thortveitite-type In$_2$Ge$_2$O$_7$ (C2/m), +1.5% equibiaxial strain in (001) by PET-OMAD-S (machine-learned potential) => elastic strain energy 3.141 meV per atom, ⟨σ$_∥$⟩ (tension positive) 2.529 GPa
CaBiS$_2$Br (C2/m), +2% equibiaxial strain in (010) by GGA-PBEsol => elastic strain energy 3.952 meV per atom, ⟨σ$_∥$⟩ (tension positive) 1.142 GPa
Al$_2$NP (P3m1), -0.8% equibiaxial strain in (11$\bar{2}$0) by GAM => elastic strain energy 1.560 meV per atom, ⟨σ$_∥$⟩ (tension positive) -1.940 GPa
SrCu$_2$Te$_2$ (I4/mmm), uniaxial strain ∥ [100]: -1.2% by PET-MAD-S 1.6+D3(BJ) (machine-learned potential) => elastic strain energy 1.088 meV per atom, longitudinal stress in uniaxial tension (+) or compression (−) -1.249 GPa
NaO$_2$Cl (C2/c), uniaxial strain ∥ [001]: -0.5% by r²SCAN => elastic strain energy 0.066 meV per atom, longitudinal stress in uniaxial tension (+) or compression (−) -0.271 GPa
AlBN$_2$ (Cm), -0.5% equibiaxial strain in (100) by LDA => elastic strain energy 0.771 meV per atom, ⟨σ$_∥$⟩ (tension positive) -2.787 GPa
orthorhombic ZnSiN$_2$ (Pna2$_1$), +0.5% equibiaxial strain in (001) by r2SCAN+D3(BJ) => elastic strain energy 0.769 meV per atom, ⟨σ$_∥$⟩ (tension positive) 2.405 GPa
CdBe$_3$S$_3$Se (Pmm2), uniaxial strain ∥ [100]: +1.5% by TM => elastic strain energy 1.317 meV per atom, longitudinal stress in uniaxial tension (+) or compression (−) 1.719 GPa
B2 NiAl (Pm$\bar{3}$m), [110] axis strained by +2%, remaining dimensions unchanged by PET-MAD-S 1.6 (machine-learned potential) => elastic strain energy 3.927 meV per atom, longitudinal stress in uniaxial tension (+) or compression (−) 5.251 GPa
rhombohedral BaTiO3 (R3m), +1% biaxial strain in the (10-10) plane by vdW-DF-C09 => elastic strain energy 2.022 meV per atom, ⟨σ$_∥$⟩ (tension positive) 2.496 GPa
Si$_2$S$_3$O (C2), +3% equibiaxial strain in (010) by PET-OMAD-S (machine-learned potential) => elastic strain energy 8.779 meV per atom, ⟨σ$_∥$⟩ (tension positive) 2.214 GPa
ordered Sn$_{0.125}$Si$_{0.875}$ (Cm), +0.8% equibiaxial strain in (001) by PET-OMat-S (machine-learned potential) => elastic strain energy 1.312 meV per atom, ⟨σ$_∥$⟩ (tension positive) 1.203 GPa
ScZnRhO$_4$ (Imma), +0.75% equibiaxial strain in (100) by GGA-PBEsol => elastic strain energy 0.957 meV per atom, ⟨σ$_∥$⟩ (tension positive) 1.828 GPa
zincblende AlN, shear strain of +3.38% between the [110] and [001] directions by vdW-DF-cx => elastic strain energy 6.761 meV per atom, τ$_{shear}$ 6.034 GPa
Cd$_5$ZnSeS$_3$Te$_2$ (Cm), -2% equibiaxial strain in (010) by PET-OMAD-S (machine-learned potential) => elastic strain energy 4.958 meV per atom, ⟨σ$_∥$⟩ (tension positive) -1.417 GPa
W (Pm-3n), +1.2% biaxial strain in the (110) plane by GFN1-xTB (tight binding) => elastic strain energy 5.904 meV per atom, ⟨σ$_∥$⟩ (tension positive) 4.084 GPa